Computed values

monoclinic HfO2, Si–Sc complex (Si_Hf–Sc_Hf), charge 0, spin 1/2, about C1 symmetry, nucleus: O with 1 Si at 1.73 Å and 1 Hf at 2.21 Å, with the most spin by hybrid DFT (HSE06) (remark: a lower, rearranged state exists) → smallest-magnitude principal value of the ¹⁷O hyperfine tensor 15.9 MHz, principal component of A(¹⁷O) with the second-largest magnitude 16.4 MHz, largest-magnitude principal value of the ¹⁷O hyperfine tensor -238 MHz, A_iso^core(¹⁷O) 72.4 MHz